At the HSE level, S on C's site next to vanadium (V, which isn't a vacancy) on Si's site in 4H-SiC (P63mc) (4H polytype, charge +1, spin 1, on the quasi-cubic site of C and the quasi-cubic site of Si, about C3v symmetry, nucleus: S with 3 Si at 2.18 Å and 1 V at 2.31 Å, part of the defect, 2.31 Å from the atom with the most spin) (remark: the isotropic part lacks core polarization) shows a ³³S A-tensor eigenvalue with the smallest absolute value of -10.3 MHz, a principal component of A(³³S) with the second-largest magnitude of -10.3 MHz and a sulfur-33 hyperfine interaction principal value of greatest magnitude of -11.3 MHz.